[r2SCAN+rVV10] hydroxylated α-cristobalite SiO2(101) (single silanols, 4.9 OH/nm²), band of the bend of OH bonded to Hf (mixed with the torsion of OH bonded to Si; Hf-O stretch of OH bonded to Hf; one mode per cell) at the reacting site after the step Hf-O-H* + HfCl4 → Hf-O-HfCl3* + HCl (earlier: HfCl4 binds at O-H and loses Cl as HCl, then H2O replaces the grafted group's Cl with OH, releasing HCl (three times)), 1.6 nm² cell (remark: the product may have lower forms): relative weight of the specified vibration in the band = 58 %
[HSE06+rVV10 on r2SCAN+rVV10 geometries] one Li atom on free-standing graphene with a four-atom hole (one C and its three neighbours) whose 6 rim atoms each carry one H (remark: the same calculation in r2SCAN+rVV10 missed its lab check): E_ads at the most favorable site, referenced to the isolated atom, positive for binding = 1.98 eV, saddle-point energy for permeation relative to the free atom = -1.25 eV, energy change from an adatom on the pristine sheet to the most stable site = -0.65 eV, ETS for penetration vs. adatom on the pristine sheet = 0.08 eV
[PBEsol] bulk diffusion of Zn in fcc Cu (remark: the same calculation in r2SCAN missed its lab check): energy of substitutional Zn above the most favourable Zn configuration there = 0.00 eV, energy of the Zn–vacancy complex on Cu sites above the most stable Zn configuration there = 1.18 eV
[RPBE on rescaled r2SCAN geometries] hexagonal tantalum nitride in P-6m2, No. 187, free-standing [2-1-10] nanowire (d = 0.92 nm), 18 atoms per repeat, as Ta9N9 (remark: functionals differ widely on its moments; another spin state competes): highest atom-resolved magnetic moment = 0.55 Bohr magnetons, algebraically smallest magnetic moment on any atom (largest moment defined as positive) = -0.04 Bohr magnetons, summed site magnetic moments Σm_i per 18-atom cell = 0.90 Bohr magnetons
[r2SCAN] low-density amorphous structure of InGaZnO4 at 4.75 grams per cubic centimetre, In atom (bonded to 5 O at 2.09 to 2.13 Å), defect-free, quenched sample 3 (remark: such values missed their lab check, which had only other elements; a learned potential made the glass): ¹¹⁵In C_Q = 175 MHz, asymmetry parameter of the nuclear quadrupole interaction = 0.31
[RPBE on rescaled rev-vdW-DF2 geometries] substitutional Pt on the Rh site 0.5 Å below the Si-terminated (011) surface of MnP-type RhSi, axes b < a < c (remark: the same calculation in rev-vdW-DF2 missed its lab check on pure metals): formation energy of substitutional Pt on the Rh site (referenced to the elemental solids) = -0.08 eV, E_seg (vs. equivalent site 3.3 Å deep, negative when this site is preferred) = -0.20 eV
[rev-vdW-DF2//r2SCAN+rVV10] hydroxylated monoclinic ZrO2 (-111) surface with a bridging OH density of 4.5 nm⁻², reaction O-H* + HfCp2Me2 → O-Hf(C5H5)2Me* + CH4 (HfCp2Me2 = bis(cyclopentadienyl)dimethylhafnium), 1.33 nm² cell (remark: not checked against measurements): energy change of reaction from isolated reactants to adsorbed products = -2.42 eV, reaction energy between isolated reactants and isolated products = -2.42 eV, desorption energy of the gaseous by-product = 0.00 eV
[DD-RSH-CAM] zinc-blende GaP in F-43m, interstitial As (remark: a lower state may be missing; a further charge may be stable; this method missed its lab check): minimum stable charge state = -1 e
[B2GP-PLYP-D3(BJ)//ωB97X-D3(BJ)] e + ReO3 → O + ReO2+ + 2e (dissociative ionization, gas phase) (remark: not checked against measurements; a ground state's spin is unsure): thermodynamic energy threshold E_thr at 0 K = 15.69 eV
[B2GP-PLYP-D3(BJ)//ωB97X-D3(BJ)] gaseous InMe(AsH3), name: (arsine)(methyl)indium (remark: not checked against measurements): ionisation energy (vertical) = 7.15 eV, adiabatic ionization energy = 6.86 eV, EA_vert = 0.03 eV
[r2SCAN+rVV10] perovskite SrTiO3 with 4 Ca for Sr in 8 formula units, one quasi-random cell, (110) film at 0% biaxial strain, space group Pm (remark: not checked against measurements; the perovskite cell's tilts and polarity may come from its cation order; for one orientation of the dopants): deformation energy vs. the unstressed lattice = 2.1 meV per formula unit
[HSE06] silicon, Al-Al pair (Al_Si–Al_Si), in its lowest form at each charge (remark: the pair may not be bound): relaxation volume of the defect with charge -2, electron chemical potential at the VBM = 10.9 Å3, relaxation volume for q = -2, EF at the CBM = 16.6 Å3, sensitivity of the defect formation energy to biaxial tensile strain in the (001) plane, charge state -2, electron chemical potential at the VBM = -84 meV/%, ∂E_form/∂ε for [110] uniaxial loading with free lateral relaxation, tensile strain positive, charge -2, Fermi energy at the VBM = -39 meV/%
[scalar-relativistic LDA] nitrogen–silicon neutral-atom pair in isolation, lowest electronic state found, head-on collision, by centre-of-mass energy (remark: not checked against measurements; the basis may hold a barely bound electron too tightly): r_min(E = 3000 eV) = 0.1744 Å
[r2SCAN+rVV10] atomic O adsorbed on hydroxylated bixbyite Y2O3(111), with 3.1 bridging OH per nm², coverage 0.52 per nm² (remark: not checked against measurements; a bond of the surface opens): ΔE_ads (negative means binding) = -3.02 eV, energy of adsorption from half an isolated O2 molecule = -0.18 eV
[HSE06 on r2SCAN geometries] substitutional Ge_(1−x)C_x (Fd-3m, x = 3.12%, [C] = 1.4×10²¹ cm⁻³), periodic array of neutral dopants, at the undoped r2SCAN lattice, no spin-orbit coupling, conduction band edge taken at L (remark: not checked against measurements; the band edge that is followed isn't the host's outermost in this method): computed Eg (undoped host) = 0.733 eV
[rev-vdW-DF2] an adlayer of CH3CH(CH2)CH3 on Al-terminated γ-TiAl(110), 1.37 nm² cell (remark: the surface itself rearranges; at best metastable in rev-vdW-DF2; may be far too high, as forms that rebuild the surface were set aside): work function at a coverage of 6.6 per nm² = 4.08 eV, mean Bader charge per adsorbate at 6.6 per nm² = -0.71 e
[r2SCAN (VASP)] hexagonal silicon carbide in P63mc, No. 186, germanium occupying the silicon site at a triple Shockley fault with (5,3) stacking on the (0001) plane, 4H polytype, Zhdanov numbers counted towards the Si face, charge 0, relative to its hexagonal site in the bulk (remark: not checked against measurements): site energy at 0.9 Å from the fault center toward the anion face (cubic stacking) = 0.021 eV, segregation energy in a hexagonally stacked layer 1.6 Å from the fault centre towards the cation face = 0.000 eV, site energy at 3.5 Å from the fault center toward the anion face (cubic stacking) = 0.018 eV, site energy at 4.1 Å from the fault center toward the cation face (cubic stacking) = 0.031 eV, site energy at 13.5 Å from the fault center toward the anion face (cubic stacking) = 0.034 eV
[rev-vdW-DF2 with spin-orbit coupling] multilayer WS2 with 4 layers ordered AbA, BcB, AbA, BaB from the bottom up, sites lettered from the bottom, anions in capitals (remark: not checked against measurements): vacuum-aligned VBM at Γ (upper-side vacuum) = -5.349 eV, fraction of the VBM probability density in layer 1 from the bottom = 12 %, fraction of the VBM probability density in layer 2 from the bottom = 47 %, fraction of the VBM probability density in layer 3 from the bottom = 34 %, fraction of the VBM probability density in layer 4 from the bottom = 7 %, conduction-band minimum (CBM) located 0.53 of the way from Γ to K, measured from the upper-surface vacuum level = -4.342 eV
[r2SCAN + Boltzmann transport with electron-phonon scattering] γ-CuTi-type ZrAg (remark: this method missed its lab check): ρa(295 K), phonon-limited = 15.1 uOhm cm, electron-phonon resistivity at 295 K along [001] = 17.7 uOhm cm, phonon-limited electrical resistivity at 295 K from the direction-averaged conductivity = 15.9 uOhm cm, electron mean free path λ at 295 K, from the ρλ product and the phonon-limited resistivity = 8.47 nm
[HSE06 (relaxed in HSE06)] N_O defect in a-In-Ga-Zn-O with a cation ratio of In:Ga:Zn = 1:2:1, at an O site originally bonded to Ga at 1.84 Å, Ga at 1.93 Å, In at 2.10 Å, Zn at 2.30 Å (remark: a learned potential made the glass; not checked against measurements, and a related check on crystals missed; one site in one model): effective two-electron correlation energy (U_eff) = -1.17 eV
[HSE06 + one-dimensional multiphonon theory] alpha-Al2O3 in R-3c, P on Al's site, net spin 1 μB at charge -1 and 0 μB at charge -2 (remark: such values missed their lab check badly, and real capture can be far faster): electron-capture cross section of the -1 charge state at room temperature, direct multiphonon process = 3.9e-18 cm², electron-capture cross section of the -1 charge state at 150 K, direct multiphonon process = 1e-18 cm², electron-capture cross section of the -1 charge state at 450 K, direct multiphonon process = 7e-18 cm², nonradiative electron capture coefficient at room temperature, direct multiphonon emission, for a center initially in charge state -1 = 7.3e-11 cm³/s, Ea of the electron capture cross section around 300 K, defect initially in charge state -1 = 0.04 eV
[a mean-field microkinetic model on r2SCAN+rVV10//rev-vdW-DF2 (worse than guessing on published processes)] RhH(CO)4/O2 thermal ALD process for Rh on Rh(111), doses: 10 Pa for 2 s then 100 Pa for 10 s, with 5 s purges (remark: this model missed its lab check; the model has no sink for the precursor's carbon, so any that stays limits growth; the slab's lower magnetic state isn't used): T_min of the ALD window (scan range 50–400 °C) = 50 °C
[LDA] AP-stacked bilayer PtS2 along the sliding path from AbC AcB to AbC BaC, under a vertical pressure of 1 GPa, sites lettered from the bottom, anions in capitals (remark: not checked against measurements): shear-type domain boundary energy (Frenkel-Kontorova) = 1.167 eV/nm, line energy of a tensile domain wall in the Frenkel-Kontorova model = 1.941 eV/nm, Frenkel–Kontorova width of a tensile-type domain wall = 3.97 nm
[rev-vdW-DF2//r2SCAN+rVV10] RuAl(110) surface carrying 23.9 adsorbed fluorine atoms per nm², with no adsorbates beforehand, removal of one surface atom as Ru(g), 1.00 nm² cell (remark: not checked against measurements; a rebuilt layer, which a real surface needn't reach; an upper bound; r2SCAN+rVV10's magnetism here may be an artefact): ΔE_removal at the most favorable site found, with any ligands drawn from the surface = 6.83 eV
[PBE0-D3(BJ)/SMD//B3LYP-D4] the aqueous reaction HF + GeHF2(SiH3) → GeF3(SiH3) + H2, undissociated molecules at 1 mol/L in pure water, no explicit solvent (remark: checked against only a few measurements; the continuum hydrates HF too weakly): free-energy change ΔG from reactants to products at 25 °C = -34.5 kJ/mol
[PBEsol on r2SCAN+rVV10 geometries] a shorted capacitor of polar (Pca21) Hf0.5Zr0.5O2 (001) between W(110) electrodes, 8 cation planes thick, ordered alloy, bcc W strained to fit the film, abrupt single-domain model, polarization counted from cubic fluorite, with 1/2 O removed and 1/2 F added for each outermost cation at its top interface, polarized away from the top interface (remark: not checked against measurements): through-thickness electric field in the film (positive along P, negative against it) = 2.6 MV/cm
[transition-state theory on optB88-vdW//r2SCAN+rVV10] bare Ru(0001), isopropoxodimethylaluminium adsorbed on a full inhibitor layer of butanethiol (bound by BuSH → C4H9S* + ½ H2; 5.7 per nm²), less one molecule per cell,, 1.57 nm² cell, gas at 10 Pa (remark: not checked against measurements; with estimated vibrations): log10(θ) at adsorption-desorption equilibrium for the intact molecule, 250 °C, reactions ignored = -7.0
[LDA] Ti-alloyed polar Pca2₁ ZrO2 with Ti on 6.25% of cation sites, (001) film at +2% biaxial strain, one quasi-random Zr30Ti2O64 cell, single domain, axis 1 the long one and 3 along the polarization as counted from fluorite (remark: not checked against measurements): elastic stiffness constant C11 = 253 GPa, elastic stiffness constant C22 = 350 GPa, elastic stiffness constant C33 = 335 GPa, elastic stiffness constant C23 = 105 GPa, elastic stiffness constant C13 = 74 GPa, elastic stiffness constant C12 = 73 GPa
[PBEsol] aluminum nitride, vacancy-Ge pair (V_Al–Ge_Al), in the lowest form on its migration path (remark: a rival form or path lies close; not checked against measurements): minimum principal component of the elastic dipole tensor, charge state -2, Fermi level at the valence band maximum (positive for expansion) = -8.5 eV, median eigenvalue of Pij for q = -2 and EF = Ev (positive = lattice expansion) = 15.5 eV, elastic dipole tensor, max. principal value (q = -2, EF at VBM, > 0 for expansion) = 15.7 eV
[CCSD(T)//ωB97X-D3(BJ)] gas-phase dissociative electron attachment e⁻ + HfCl3(SMe) → HfCl2(SMe) + Cl⁻ (remark: not checked against measurements): thermodynamic energy threshold E_thr at 0 K = 1.76 eV
[HSE06 on r2SCAN+rVV10 geometries] t-Hf0.5Zr0.5O2 (space group P42/nmc) co-doped with 3.12% Al and 3.12% Y on cation sites plus 1.56% compensating V_O per O site, stress-free, one quasi-random Hf15Zr15AlYO63 cell (remark: not checked against measurements): computed electronic band gap (counting any defect levels) = 5.8 eV
[r2SCAN molecular dynamics] rearranged form of fluorinated β-Ga2O3(010), with terminal F and bridging F, recoil ejection of F from the surface, kick along the outward normal to the F atom, which has 1 F-Ga bond to the surface and is outermost, 1.37 nm² cell at 0 K (remark: not checked against measurements): min. recoil energy required for ejection = 5.59 eV, threshold recoil energy divided by the unrelaxed removal energy = 1.08